Relaxed structures from a DFT study of an O vacancy near the interface of amorphous Y2O3 on amorphous SiO2

They can include metastable forms and reference structures, such as a clean host or a free molecule. Learned potentials proposed many of the starting structures, and made any amorphous part.

A periodic cell (O129Si35Y40, charge +2), relaxed in r2SCAN:
204
Lattice="11 0 0 0 11 0 0 0 24.2653" pbc="T T T"
Si 1.214 5.93 0.185
Y 9.048 6.7 0.369
Y 7.289 9.657 0.428
O 10.392 2.31 0.548
O 10.766 5.281 0.514
Si 4.268 0.885 0.592
O 6.925 7.554 0.621
O 1.219 7.469 0.729
O 5.664 0.246 1.023
O 8.714 0.278 1.01
O 2.386 5.241 1.074
Y 5.085 6.69 1.132
O 5.509 4.586 1.191
O 9.123 8.593 1.393
O 3.301 1.554 1.745
O 7.945 3.093 1.676
O 3.793 8.398 1.711
O 0.791 0.066 1.881
Y 3.74 3.738 2.054
Y 10.081 3.985 2.257
O 8.627 5.851 2.308
Y 7.118 1.098 2.603
O 6.843 9.676 2.62
Y 10.115 9.989 2.729
Y 2.06 7.056 2.813
O 5.561 2.703 3.079
Y 7.611 7.731 3.079
Y 6.936 4.456 3.174
O 5.857 6.453 3.25
Y 1.861 1.065 3.44
O 0.468 2.828 3.548
Y 4.754 9.446 3.616
O 3.319 5.194 3.651
O 0.665 8.58 3.728
O 0.486 5.707 3.778
O 8.857 0.538 3.925
O 8.83 3.909 4.402
O 9.016 8.761 4.398
O 6.004 0.369 4.456
O 3.334 7.926 4.486
O 3.252 10.732 4.487
O 2.966 2.532 4.849
Y 10.355 7.149 4.929
Y 1.702 4.345 5.005
Y 9.964 2.055 5.082
Y 5.111 2.233 5.144
Y 4.596 6.239 5.16
O 6.283 8.338 5.218
O 0.621 0.348 5.322
Y 7.561 10.214 5.299
O 6.028 4.351 5.379
Y 1.876 9.32 5.398
O 0.522 3.015 6.517
Y 7.948 4.46 6.506
O 2.996 5.413 6.539
O 8.899 6.477 6.481
O 8.244 2.158 6.55
O 0.655 7.728 6.63
Y 2.163 1.42 6.679
O 4.375 1.511 7.142
Y 6.576 7.814 7.439
O 4.329 8.067 7.416
O 6.697 10.37 7.411
O 2.226 10.334 7.49
Y 2.446 6.973 7.959
O 6.622 5.688 8.132
Y 4.446 10.231 8.206
Y 7.763 1.105 8.309
Y 10.085 6.741 8.329
Y 0.126 10.006 8.321
O 9.121 8.915 8.438
O 9.183 4.469 8.537
Y 0.023 3.248 8.605
Y 4.38 2.865 8.799
O 0.944 5.322 8.822
O 10.014 1.128 8.889
O 2.191 2.226 8.882
O 0.715 8.12 9.194
O 6.584 2.746 9.402
O 6.102 8.573 9.504
O 4.68 0.956 9.765
Y 7.44 4.77 9.898
O 3.334 9.636 10.233
O 8.827 6.836 10.345
O 2.966 6.862 10.336
Y 8.013 9.034 10.319
O 7.9 0.22 10.432
O 0.761 10.636 10.368
Y 2.623 0.831 10.737
Y 1.756 5.141 10.768
O 0.192 3.374 10.973
O 3.594 3.619 11.009
Y 4.67 8.148 11.034
Y 10.015 0.817 11.073
Y 1.45 8.613 11.062
Y 6.252 1.322 11.264
O 5.826 4.977 11.521
Si 9.578 6.455 11.745
O 0.184 6.595 11.662
O 9.773 9.643 11.812
O 8.046 2.546 11.909
O 8.998 4.954 11.978
Si 4.62 4.169 12.17
O 6.373 9.325 12.281
O 4.095 0.673 12.382
O 1.078 1.506 12.428
Si 0.482 2.974 12.531
O 3.314 8.489 12.801
Si 8.686 3.626 12.895
O 8.948 7.435 12.909
O 5.119 2.866 13.112
O 1.357 4.266 13.127
O 3.698 5.222 13.116
Si 9.429 8.962 13.225
O 10.103 2.982 13.388
Si 4.689 1.336 13.689
Si 6.679 9.896 13.764
O 6.13 0.476 13.874
Si 2.355 5.188 14.002
O 10.856 8.817 14.017
O 8.316 9.838 14.007
O 7.839 4.149 14.149
O 1.802 6.817 14.159
Si 3.171 8.015 14.28
O 3.76 1.367 14.992
Si 0.837 8.069 15.014
O 6.075 9.014 14.997
O 6.8 6.419 15.133
O 4.288 7.226 15.081
O 2.194 8.929 15.209
O 2.534 4.792 15.519
Si 7.289 4.906 15.457
Si 5.788 7.557 15.662
O 6.037 4.05 16.002
O 10.943 4.333 16.011
O 0.15 7.516 16.31
O 1.76 2.543 16.408
Si 3.146 1.719 16.459
Si 1.466 4.112 16.537
O 8.467 4.96 16.574
O 9.228 2.419 16.792
Si 9.674 3.955 16.964
O 6.747 1.73 17.172
O 4.23 2.652 17.191
O 2.73 0.413 17.291
Si 5.781 3.053 17.25
O 5.741 7.537 17.282
O 9.116 8.569 17.619
Si 8.252 1.621 17.816
Si 10.584 7.938 17.787
O 4.173 9.459 17.949
O 8.885 0.159 18.033
O 1.591 4.84 17.974
O 6.791 9.751 18.036
Si 5.557 8.761 18.349
O 10.167 4.11 18.509
O 0.549 9.004 18.499
Si 8.332 9.714 18.463
O 6.128 3.842 18.618
O 10.584 6.593 18.623
Si 3.402 10.727 18.582
Si 0.3 5.18 18.931
O 4.396 0.827 19.23
O 8.185 2.344 19.262
O 2.424 10.191 19.748
Si 7.012 3.279 19.866
O 5.577 8.499 19.942
Si 1.126 9.265 20
O 8.469 9.367 20.046
O 0.783 5.238 20.449
Si 4.898 1.229 20.717
O 7.637 4.487 20.71
O 6.043 2.369 20.774
O 1.374 7.847 20.755
O 0.052 10.116 20.859
O 3.24 6.022 21.025
Si 1.673 6.323 21.269
O 8.323 6.984 21.262
O 5.549 10.887 21.297
Si 8.251 8.585 21.434
Si 5.404 9.272 21.395
O 3.656 1.85 21.539
O 5.828 6.179 21.613
Si 7.377 5.726 21.715
Si 4.351 5.834 22.193
O 4.125 8.865 22.176
O 6.859 8.98 22.193
Si 10.657 10.075 22.436
O 4.438 4.225 22.538
O 9.381 9.01 22.553
Si 3.641 2.832 22.835
O 1.31 6.126 22.816
O 10.186 0.517 23.025
O 7.773 5.293 23.217
O 8 1.895 23.328
O 0.953 9.789 23.299
O 2.24 2.833 23.547
O 3.986 6.658 23.509
O 4.752 2.197 23.927
Y 2.821 8.752 23.922
Y 6.793 3.46 24.067
O 3.272 10.937 24.055
Si 9.244 1.377 24.165
Y 1.199 0.99 24.257

A periodic cell (O129Si35Y40, charge +2), relaxed in r2SCAN:
204
Lattice="11 0 0 0 11 0 0 0 24.2653" pbc="T T T"
Si 1.216 5.868 0.17
Y 7.285 9.64 0.409
O 10.761 5.244 0.549
Y 9.051 6.685 0.46
Si 4.288 0.898 0.588
O 10.417 2.273 0.584
O 1.223 7.416 0.698
O 6.943 7.525 0.656
O 5.715 0.294 0.957
O 8.715 0.26 0.974
O 2.379 5.199 1.098
Y 5.102 6.701 1.209
O 5.521 4.598 1.277
O 9.112 8.594 1.458
O 7.951 3.127 1.738
O 3.335 1.539 1.769
O 3.764 8.379 1.762
O 0.825 0.044 1.875
Y 3.748 3.728 2.118
Y 10.093 3.963 2.29
O 8.661 5.881 2.456
Y 7.105 1.106 2.584
O 6.771 9.668 2.559
Y 10.122 10.02 2.74
Y 2.053 7.006 2.82
O 5.564 2.707 3.14
Y 7.601 7.802 3.161
Y 6.934 4.471 3.272
O 5.867 6.487 3.352
Y 1.875 1.063 3.455
O 0.468 2.809 3.565
O 3.307 5.194 3.699
O 0.611 8.532 3.701
Y 4.769 9.459 3.705
O 8.869 0.57 3.835
O 0.475 5.647 3.776
O 6.009 0.368 4.438
O 8.775 3.837 4.524
O 3.302 7.915 4.52
O 9.006 8.838 4.495
O 3.228 10.726 4.546
O 2.95 2.524 4.882
Y 10.3 7.08 4.895
Y 9.977 2.008 5.108
Y 1.683 4.324 5.073
O 0.583 0.312 5.238
Y 5.081 2.186 5.216
O 6.319 8.491 5.232
Y 4.56 6.229 5.262
O 5.961 4.314 5.444
Y 1.805 9.298 5.414
Y 7.643 10.461 5.42
O 8.193 1.682 6.437
O 8.879 6.312 6.393
O 0.486 2.95 6.556
O 2.966 5.41 6.576
O 0.591 7.649 6.561
Y 2.118 1.355 6.727
Y 7.813 4.351 6.677
O 4.29 1.407 7.184
O 4.273 8.097 7.327
Y 6.62 8.042 7.427
O 2.055 10.265 7.483
O 6.577 10.437 7.451
O 6.783 5.947 8.034
Y 2.304 7.004 7.965
Y 9.949 6.697 8.337
O 8.855 8.851 8.348
Y 4.374 10.239 8.338
Y 7.587 1.163 8.439
Y 10.988 10.036 8.39
O 9.125 4.457 8.595
O 6.573 3.146 8.658
Y 10.971 3.215 8.67
O 0.842 5.332 8.73
Y 4.336 2.87 8.827
O 2.139 2.107 8.92
O 9.861 1.144 8.973
O 0.512 8.139 9.171
O 5.891 8.741 9.471
Y 7.282 4.881 9.901
O 4.807 1.124 9.951
O 3.267 9.757 10.229
O 8.646 6.831 10.344
O 2.752 7.014 10.255
Y 7.82 9.036 10.371
O 0.722 10.668 10.367
O 7.717 0.22 10.537
O 3.573 4.129 10.597
Y 1.624 5.226 10.722
Y 2.594 0.798 10.838
O 0.181 3.41 10.956
O 5.509 5.968 10.992
Y 4.579 8.04 11.074
Y 1.311 8.627 11.112
Y 9.901 0.765 11.152
O 0.015 6.532 11.537
Si 4.693 4.721 11.642
O 9.786 9.459 11.589
Y 6.152 1.372 11.735
Si 9.43 6.391 11.711
O 5.804 3.553 11.755
O 8.781 4.891 11.895
O 8.29 2.291 12.068
O 0.936 1.484 12.418
O 6.466 8.975 12.377
Si 0.524 3.023 12.513
O 4.088 0.772 12.618
O 3.117 8.55 12.702
Si 8.729 3.583 12.915
O 1.63 4.161 12.963
O 3.84 5.33 12.957
O 8.961 7.355 12.952
Si 9.601 8.853 13.078
O 10.231 3.298 13.45
O 0.112 8.737 13.66
Si 6.942 9.611 13.794
O 8.57 9.856 13.824
O 6.156 0.08 13.903
Si 2.487 5.241 13.871
Si 4.451 0.072 14.033
O 1.595 6.602 14.007
O 7.776 4.012 14.12
Si 3.583 8.889 14.213
Si 1.035 7.945 14.765
O 4.449 7.644 14.859
O 2.237 8.943 15.139
O 6.657 6.188 15.179
O 6.677 8.803 15.163
O 3.93 0.968 15.267
O 2.682 4.745 15.378
Si 7.284 4.737 15.473
Si 5.856 7.496 15.662
O 0.054 4.246 15.97
O 6.104 3.817 16.054
O 0.178 7.689 16.089
O 1.897 2.467 16.218
Si 1.616 4.041 16.385
O 8.541 4.851 16.496
Si 3.189 1.578 16.564
O 9.302 2.347 16.844
Si 9.777 3.89 16.921
O 6.822 1.59 17.313
O 4.272 2.516 17.301
Si 5.828 2.892 17.337
O 5.682 7.481 17.288
O 2.607 0.449 17.557
Si 10.757 7.955 17.628
O 9.24 8.504 17.644
Si 8.351 1.56 17.899
O 1.764 4.677 17.873
O 4.237 9.511 17.906
O 6.882 9.633 18.042
O 8.97 0.093 18.124
Si 5.58 8.735 18.329
O 10.897 6.565 18.388
O 10.267 4.118 18.458
O 0.668 8.998 18.471
Si 8.422 9.623 18.47
O 6.175 3.734 18.683
Si 3.435 10.675 18.69
Si 0.484 5.128 18.792
O 4.486 0.725 19.335
O 8.295 2.321 19.335
Si 7.083 3.213 19.927
O 5.543 8.533 19.948
O 2.54 10.041 19.877
Si 1.162 9.204 20.003
O 8.52 9.281 20.062
O 0.907 5.195 20.338
Si 4.956 1.19 20.802
O 7.643 4.445 20.789
O 1.324 7.798 20.811
O 0.09 10.092 20.845
O 6.139 2.287 20.856
O 3.285 6.075 21.063
Si 1.691 6.27 21.256
O 8.391 6.927 21.33
Si 5.445 9.235 21.431
Si 8.311 8.531 21.454
O 5.537 10.856 21.48
O 3.699 1.868 21.558
O 5.872 6.197 21.684
Si 7.412 5.697 21.776
Si 4.381 5.858 22.23
O 6.91 8.927 22.199
O 4.21 8.778 22.277
Si 10.69 10.067 22.417
O 4.452 4.247 22.563
O 9.424 9 22.577
Si 3.645 2.857 22.841
O 1.311 5.984 22.797
O 10.209 0.518 23.005
O 8.047 1.963 23.348
O 7.789 5.28 23.292
O 0.98 9.8 23.302
O 2.232 2.832 23.533
O 3.996 6.639 23.579
O 4.739 2.24 23.957
Y 2.824 8.743 23.963
Y 6.786 3.469 24.111
O 3.294 10.935 24.063
Y 1.224 0.982 24.234
Si 9.272 1.363 24.152

A periodic cell (O129Si35Y40, charge +1, net moment 1 μB), relaxed in r2SCAN:
204
Lattice="11 0 0 0 11 0 0 0 24.2653" pbc="T T T"
Si 1.224 5.912 0.2
Y 9.044 6.681 0.383
Y 7.295 9.651 0.415
O 10.772 5.274 0.531
Si 4.29 0.906 0.551
O 10.415 2.302 0.557
O 6.928 7.537 0.588
O 1.243 7.455 0.733
O 5.708 0.305 0.964
O 8.724 0.274 0.978
O 2.395 5.21 1.078
Y 5.094 6.684 1.138
O 5.503 4.572 1.198
O 9.127 8.59 1.373
O 3.318 1.581 1.694
O 7.948 3.086 1.671
O 3.804 8.391 1.716
O 0.835 0.056 1.864
Y 3.756 3.742 2.123
Y 10.089 3.976 2.301
O 8.623 5.853 2.319
Y 7.131 1.081 2.607
O 6.808 9.661 2.561
Y 10.145 9.99 2.705
Y 2.079 7.065 2.827
O 5.578 2.689 3.097
Y 7.605 7.739 3.077
Y 6.945 4.451 3.182
O 5.855 6.45 3.25
Y 1.887 1.086 3.431
O 0.468 2.825 3.576
O 3.309 5.225 3.67
O 0.682 8.585 3.713
Y 4.797 9.445 3.678
O 0.484 5.703 3.769
O 8.887 0.531 3.877
O 9.032 8.756 4.347
O 8.835 3.889 4.387
O 6.076 0.353 4.476
O 3.34 7.942 4.502
O 3.298 10.755 4.496
O 3.006 2.564 4.824
Y 10.365 7.159 4.921
Y 1.689 4.342 5.011
Y 9.931 2 5.139
O 0.699 0.385 5.221
Y 5.168 2.208 5.173
Y 4.595 6.244 5.182
O 6.314 8.328 5.221
Y 7.672 10.211 5.348
O 6.011 4.375 5.363
Y 1.872 9.357 5.388
O 8.082 2.262 6.534
O 0.504 3.01 6.53
Y 7.922 4.494 6.5
O 2.979 5.427 6.548
O 8.916 6.493 6.462
O 0.657 7.744 6.608
Y 2.157 1.44 6.663
O 4.351 1.513 7.139
O 4.299 8.094 7.421
O 6.599 10.332 7.418
Y 6.562 7.869 7.459
O 2.157 10.369 7.481
Y 2.411 6.999 7.95
O 6.613 5.709 8.127
Y 7.848 1.009 8.219
Y 4.409 10.259 8.19
Y 10.048 6.749 8.335
Y 0.007 10.046 8.27
O 9.182 4.502 8.537
O 9.026 8.843 8.496
Y 0.023 3.27 8.625
Y 4.383 2.869 8.794
O 0.939 5.344 8.838
O 2.188 2.259 8.886
O 10.007 1.216 8.962
O 0.659 8.148 9.165
O 6.577 2.748 9.428
O 6.07 8.564 9.541
O 4.644 0.965 9.756
Y 7.429 4.777 9.88
O 3.281 9.663 10.233
O 2.932 6.897 10.345
O 7.889 0.191 10.42
O 8.803 6.808 10.382
Y 7.974 8.998 10.378
O 0.713 10.666 10.35
Y 2.59 0.841 10.72
Y 1.756 5.161 10.774
O 0.203 3.397 11
O 3.601 3.649 11.014
Y 4.615 8.191 11.043
Y 1.382 8.648 11.024
Y 9.976 0.829 11.1
Y 6.261 1.348 11.201
O 5.855 4.966 11.547
O 0.17 6.596 11.681
Si 9.566 6.436 11.77
O 9.786 9.619 11.835
O 8.093 2.485 11.951
O 8.998 4.931 12.006
Si 4.633 4.172 12.176
O 6.355 9.289 12.316
O 4.095 0.671 12.361
O 1.091 1.512 12.448
Si 0.499 2.98 12.548
O 3.289 8.528 12.829
Si 8.706 3.6 12.917
O 8.943 7.419 12.941
O 5.122 2.86 13.113
O 1.383 4.268 13.148
O 3.725 5.228 13.14
Si 9.427 8.947 13.246
O 10.133 2.995 13.428
Si 4.687 1.327 13.668
Si 6.672 9.888 13.779
O 6.114 0.459 13.895
Si 2.378 5.191 14.014
O 8.311 9.836 14.014
O 10.838 8.807 14.067
O 7.842 4.117 14.166
O 1.808 6.815 14.172
Si 3.166 8.029 14.297
O 3.748 1.369 14.973
Si 0.836 8.047 15.033
O 6.091 9.009 15.03
O 6.799 6.404 15.134
O 4.289 7.234 15.086
O 2.183 8.917 15.248
O 2.547 4.798 15.537
Si 7.29 4.892 15.459
Si 5.792 7.546 15.667
O 6.032 4.045 16.006
O 10.95 4.336 16.02
O 0.16 7.471 16.328
Si 3.146 1.712 16.443
O 1.764 2.546 16.418
Si 1.473 4.117 16.544
O 8.466 4.948 16.582
O 9.242 2.411 16.793
Si 9.68 3.95 16.966
O 6.757 1.724 17.167
O 4.235 2.633 17.185
Si 5.782 3.041 17.247
O 2.732 0.404 17.276
O 5.749 7.513 17.289
O 9.124 8.563 17.6
Si 8.26 1.617 17.813
Si 10.585 7.922 17.791
O 4.179 9.443 17.92
O 8.885 0.152 18.033
O 1.591 4.844 17.983
O 6.795 9.736 18.026
Si 5.559 8.748 18.341
O 10.171 4.103 18.512
O 0.549 8.993 18.496
Si 8.336 9.701 18.452
O 6.123 3.829 18.617
O 10.57 6.587 18.645
Si 3.411 10.71 18.56
Si 0.299 5.177 18.942
O 4.418 0.799 19.205
O 8.195 2.348 19.254
O 2.437 10.17 19.728
Si 7.015 3.273 19.864
O 5.568 8.499 19.933
Si 1.13 9.261 19.996
O 8.479 9.343 20.03
O 0.786 5.233 20.457
Si 4.899 1.218 20.696
O 7.628 4.49 20.7
O 6.057 2.344 20.76
O 1.354 7.844 20.758
O 0.066 10.13 20.848
O 3.238 6.053 21.019
Si 1.669 6.324 21.281
O 8.329 6.975 21.273
O 5.533 10.88 21.299
Si 8.261 8.578 21.429
Si 5.402 9.263 21.393
O 3.648 1.863 21.478
O 5.829 6.191 21.611
Si 7.373 5.721 21.721
Si 4.348 5.846 22.187
O 4.13 8.844 22.176
O 6.866 8.981 22.175
Si 10.673 10.081 22.428
O 4.423 4.233 22.489
O 9.393 9.02 22.533
Si 3.63 2.839 22.785
O 1.31 6.111 22.824
O 10.211 0.525 23.013
O 7.766 5.271 23.215
O 8.045 1.928 23.299
O 0.967 9.779 23.286
O 2.218 2.826 23.47
O 3.986 6.65 23.514
O 4.75 2.202 23.855
Y 2.834 8.749 23.944
O 3.298 10.933 24.034
Y 6.793 3.436 24.083
Si 9.266 1.386 24.156
Y 1.221 0.994 24.251

A periodic cell (O129Si35Y40, charge +1, net moment 1 μB), relaxed in r2SCAN:
204
Lattice="11 0 0 0 11 0 0 0 24.2653" pbc="T T T"
Y 1.202 0.979 -0.002
Si 1.212 5.919 0.177
Y 9.044 6.697 0.382
Y 7.289 9.652 0.436
O 10.76 5.277 0.516
Si 4.268 0.887 0.595
O 10.394 2.302 0.555
O 6.926 7.55 0.618
O 1.227 7.457 0.724
O 5.669 0.257 1.027
O 8.715 0.271 1.015
O 2.373 5.216 1.072
Y 5.092 6.686 1.142
O 5.502 4.578 1.205
O 9.124 8.586 1.412
O 3.293 1.556 1.74
O 7.939 3.083 1.686
O 3.796 8.391 1.709
O 0.791 0.059 1.888
Y 3.736 3.735 2.079
Y 10.075 3.979 2.271
O 8.618 5.842 2.315
Y 7.12 1.088 2.62
O 6.835 9.662 2.614
Y 2.056 7.048 2.817
Y 10.122 9.982 2.751
O 5.558 2.69 3.093
Y 7.615 7.728 3.102
Y 6.928 4.448 3.191
O 5.855 6.453 3.263
Y 1.859 1.06 3.451
O 0.46 2.822 3.556
Y 4.761 9.435 3.626
O 3.31 5.194 3.662
O 0.674 8.578 3.734
O 0.481 5.704 3.791
O 8.857 0.521 3.934
O 8.819 3.881 4.397
O 9.017 8.755 4.422
O 6.011 0.355 4.468
O 3.338 7.92 4.476
O 3.261 10.728 4.481
O 2.965 2.531 4.853
Y 1.692 4.338 5.025
Y 10.37 7.154 4.96
Y 9.957 2.043 5.095
Y 5.111 2.219 5.166
Y 4.581 6.236 5.187
O 6.29 8.338 5.232
O 0.624 0.341 5.306
Y 7.561 10.211 5.339
O 6.019 4.344 5.384
Y 1.894 9.314 5.412
O 8.207 2.122 6.537
O 0.507 3.002 6.527
Y 7.941 4.446 6.526
O 2.97 5.422 6.544
O 8.954 6.413 6.484
O 0.654 7.764 6.648
Y 2.154 1.413 6.699
O 4.359 1.515 7.154
O 4.295 8.061 7.39
O 6.676 10.354 7.44
Y 6.522 7.828 7.474
O 2.209 10.329 7.489
Y 2.418 6.972 8.009
O 6.618 5.693 8.113
Y 7.74 1.1 8.328
Y 0.109 9.964 8.329
Y 4.41 10.208 8.266
Y 10.059 6.715 8.375
O 9.067 8.873 8.442
Y 0.016 3.234 8.633
O 9.159 4.438 8.557
Y 4.353 2.856 8.831
O 0.934 5.301 8.833
O 9.977 1.114 8.887
O 2.172 2.203 8.884
O 0.688 8.104 9.213
O 6.566 2.741 9.401
O 6 8.574 9.541
O 4.665 0.951 9.786
Y 7.405 4.77 9.909
O 3.288 9.641 10.231
O 8.725 6.813 10.349
O 2.941 6.852 10.341
Y 7.941 9.015 10.327
O 0.756 10.648 10.341
O 7.861 0.198 10.449
Y 2.607 0.814 10.769
Y 1.736 5.139 10.81
O 0.181 3.341 10.978
O 3.573 3.586 11.013
Y 10 0.787 11.071
Y 4.572 8.167 11.135
Y 1.344 8.621 11.145
Y 6.239 1.342 11.283
O 5.804 4.927 11.509
O 0.107 6.561 11.566
Si 9.514 6.444 11.736
O 9.83 9.546 11.666
O 8.067 2.513 11.91
O 8.942 4.943 11.979
Si 4.578 4.167 12.185
O 6.345 9.289 12.348
O 4.105 0.665 12.405
O 1.009 1.446 12.429
Si 0.481 2.945 12.543
O 3.078 8.564 12.787
Si 8.68 3.608 12.901
O 8.94 7.45 12.905
O 5.099 2.866 13.128
O 1.431 4.167 13.108
O 3.666 5.26 13.071
Si 9.519 8.965 13.142
O 10.106 3.01 13.408
Si 4.714 1.325 13.711
O 10.974 8.82 13.847
Si 6.781 9.925 13.774
O 8.443 9.969 13.825
O 6.182 0.499 13.864
Si 2.312 5.255 13.979
O 7.806 4.109 14.145
O 1.456 6.631 14.062
Si 3.525 8.831 14.318
O 4.396 7.548 14.906
Si 0.922 7.962 14.86
O 3.807 1.359 15.026
O 6.774 6.388 15.118
O 6.448 9.052 15.106
O 2.174 8.893 15.242
Si 7.28 4.891 15.45
O 2.584 4.813 15.486
Si 5.856 7.621 15.623
O 6.043 4.032 16.022
O 10.973 4.337 15.998
O 0.1 7.614 16.184
O 1.792 2.564 16.385
Si 3.164 1.729 16.474
Si 1.511 4.141 16.494
O 8.481 4.948 16.544
O 9.259 2.42 16.809
Si 9.701 3.965 16.944
O 6.774 1.731 17.203
O 4.248 2.642 17.233
O 2.727 0.43 17.308
Si 5.797 3.047 17.274
O 5.758 7.552 17.253
O 9.122 8.579 17.61
Si 10.619 7.98 17.68
Si 8.284 1.628 17.835
O 4.184 9.464 17.937
O 1.631 4.837 17.951
O 8.903 0.163 18.064
O 6.799 9.764 18.07
Si 5.567 8.758 18.333
O 10.18 4.151 18.491
O 10.662 6.631 18.524
O 0.554 9.037 18.465
Si 8.347 9.709 18.465
O 6.145 3.84 18.642
Si 3.408 10.722 18.579
Si 0.333 5.215 18.878
O 4.412 0.809 19.235
O 8.219 2.356 19.282
O 2.433 10.184 19.748
Si 7.03 3.27 19.883
O 5.569 8.486 19.933
Si 1.118 9.271 19.969
O 8.487 9.345 20.049
O 0.784 5.269 20.411
Si 4.912 1.212 20.718
O 7.636 4.474 20.745
O 1.365 7.861 20.747
O 6.064 2.345 20.781
O 0.056 10.124 20.85
O 3.237 6.04 21.031
Si 1.665 6.336 21.256
O 8.332 6.966 21.288
O 5.552 10.87 21.31
Si 8.266 8.572 21.435
Si 5.414 9.252 21.388
O 3.669 1.839 21.533
O 5.827 6.178 21.634
Si 7.375 5.719 21.739
Si 4.343 5.833 22.2
O 4.147 8.841 22.189
O 6.871 8.967 22.188
Si 10.667 10.072 22.426
O 4.424 4.22 22.528
O 9.397 9.002 22.553
Si 3.637 2.823 22.826
O 1.297 6.118 22.805
O 10.189 0.509 23.03
O 7.763 5.285 23.243
O 8.005 1.892 23.334
O 0.963 9.788 23.291
O 2.229 2.814 23.523
O 3.976 6.641 23.526
O 4.745 2.197 23.925
Y 2.827 8.743 23.921
Y 6.79 3.447 24.084
O 3.279 10.928 24.06
Si 9.247 1.369 24.17
